Simulation summary

HfZrO4 (hafnium zirconate) in Pc, lanthanum–carbon complex (La_Hf–C_O), polar orthorhombic phase, Hf and Zr in alternate (001) planes, charge 0, spin 1/2, on the O site with 2 Hf and 2 Zr at a mean 2.19 Å, about C1 symmetry, nucleus: Zr with 6 O at 2.05 to 2.18 Å and 1 C at 2.59 Å, 2.59 Å from the atom with the most spin by PBEsol on HSE06 geometries (remark: this charge is never the stable one; the isotropic part is numerically unsure by about 3 MHz; the isotropic part lacks core polarization) => isotropic ⁹¹Zr hyperfine coupling a -28.4 MHz
wurtzite gallium(III) nitride, nitrogen–boron complex (N_i–B_Ga), charge -1, Cs symmetry, local vibrational mode: the 3rd highest of 10, shared by the defect's N and B by HSE06 at r2SCAN's lattice => harmonic wavenumber 841 cm-1
In-Ga-Zn oxide (amorphous, 3:2:1 metal atomic ratio), O atom (bonded to 3 In and 1 Ga; 3.30 Å from the defect) at interstitial H (charge -1; as a hydroxyl; nearest metals Ga at 2.4 Å, In at 2.7 Å, Ga at 2.8 Å, Ga at 3.0 Å and Ga at 3.0 Å) by r²SCAN (remark: not checked against measurements; a learned potential made the glass; metals trap two of the electrons, and in HSE06 such forms are almost never as stable as charge +1; without the cell's charged background, about 0.2 eV higher per unit of positive charge; with the core hole its sign may differ) => initial-state O 1s binding-energy shift (relative to its element's mean in the defect-free film) -0.37 eV, initial-state O 1s binding-energy shift (relative to the same atom without the defect) 0.26 eV
the reaction Zr(CH3O)(MeCp)2* → Zr(MeCp)2* + CH3O* on Al-terminated D023-ZrAl3(110) by rev-vdW-DF2 (remark: the barrier may be far too high, as the path may not begin at the reactant's lowest pose) => Zr-O distance in the transition state (breaking bond) 3.46 Å, magnitude of the transition state's imaginary frequency (rigid slab) 64 cm-1, net Bader charge on the adsorbate in the transition state -0.96 e, zero-point correction to the forward barrier -0.11 eV
layered hexagonal AlN with its layers held flat and As on 4.17% of the anion sites, stress-free, Al48N46As2 cell by r2SCAN+rVV10 (remark: the same calculation in HSE06 missed its lab check) => calculated band gap (counting any defect levels) 2.76 eV
2×1-reconstructed Si(100) slab with both atoms of every dimer singly Cl-terminated, Si atom (in Cl2Si; bonded to 2 Cl, and to Cl and Si of the surface) of reacted SiCl2 (turned into Cl3Si (with Cl from the slab, on Si)), coverage 0.85 per nm² by PBEsol ΔSCF on r2SCAN+rVV10 geometries (remark: not checked against measurements; other products may be lower) => core-level Si 2p3/2 binding-energy shift (relative to Si bonded to 2 Cl in gaseous SiCl2) -1.72 eV
the aqueous cleavage of the Si-O bond of Si(OH)2F-OSiH3 (a cluster model of SiO2) by water, 4 further explicit waters, in pure water, associative path by LC-ωPBE-D3(BJ)/SMD//B3LYP-D4 (remark: this method missed its lab check) => Gibbs energy barrier at 25 °C (largest rise from the reactants or any minimum reached first) 56.5 kJ/mol, log10 of the Eyring rate per bond in s⁻¹ (25 °C, in pure water) 2.9
the aqueous cleavage of the Si-O bond of Si(C(CH3)3)(OH)2-OSiH3 (a cluster model of a low-k film or a silane's monolayer) by HF with H3O⁺, 3 further explicit waters, etchant at 1 mol/L, its parts already together, associative path by LC-ωPBE-D3(BJ)/SMD//B3LYP-D4 (remark: this method missed its lab check; in ωB97M-V/SMD it lies below a neighboring minimum, so is no barrier from that side) => Gibbs energy of the third transition state relative to the separated reactants (H transfer, 25 °C) 59.7 kJ/mol, Gibbs energy of the fourth transition state relative to the separated reactants (Si-O breaks, 25 °C) 60.2 kJ/mol
ZrSiO4 in I41/amd, P on Si's site, charge 0, spin 1/2, about Cs symmetry, nucleus: P with 4 O at 1.52 to 1.55 Å, part of the defect, 3.69 Å from the atom with the most spin by HSE (remark: this charge is never the stable one) => net spin on the atom (in its Voronoi cell) 0.008 electrons, net p spin on the atom (in its PAW sphere) 0.004 electrons, net d spin on the atom (in its PAW sphere) 0.003 electrons
the 180° domain wall on (010) in polar orthorhombic (Pca21) Hf0.964Si0.036O2, with the tetragonal pattern reversed and the polar layers in register, which is locally Pbca, one random arrangement of 168 sites by r2SCAN+rVV10 (remark: not checked against measurements) => mean barrier for the wall to move one step, held flat (with oxygen staying in its cation tetrahedron) 521 mJ/m²
reactant complex of the gas-phase protolysis TiCp(OH)2Cl + H2O → TiCp(OH)3 + HCl, singlet by ωB97X-D3(BJ) => Ti-Cl distance (bond that the reaction breaks) 2.27 Å, Ti-Cl Mayer bond order (bond that the reaction breaks) 0.98, H-O distance (bond that the reaction breaks) 0.97 Å, H-O Mayer bond order (bond that the reaction breaks) 0.97, Ti-O distance (bond that the reaction forms) 3.28 Å, Ti-O Mayer bond order (bond that the reaction forms) 0.10
otherwise bare GaSb(110), reaction CH3* + H* → CH4(g) (recombinative desorption) at two top atoms that face each other across a trough (Ga-CH3 and Sb-H), 1.58 nm² cell by transition-state theory on ωB97M-V//r2SCAN+rVV10 (remark: r2SCAN+rVV10 missed its lab check on barriers) => log10 of the rate constant of crossing the barrier in s⁻¹ (400 °C) 2.0, log10 of the rate constant of crossing the barrier in s⁻¹ (550 °C) 3.9, log10 of the rate constant of crossing the barrier in s⁻¹ (700 °C) 5.2